Simulation summary

third transition state in the aqueous cleavage of the Ge-N bond of GeF3-NHGe(OH)3 (a cluster model of the oxidised surface of a nitride of Ge) by OH⁻, 3 further explicit waters, etchant at 1 mol/L, associative path; at this point: Ge-O forms by B3LYP-D4/C-PCM → Ge(central)–N(leaving) bond length 1.840 Å, magnitude of the unstable-mode frequency 69 cm⁻¹, forming Ge–O bond distance 2.734 Å, ∠(forming bond, bond to LG) 80 °